First-principles data

formula & symmetry & method & magnetic moment at the Cr site [Bohr magnetons] \\
\hline
CrRh7 & Fm-3m & DFT (r2SCAN) & 2.90 \\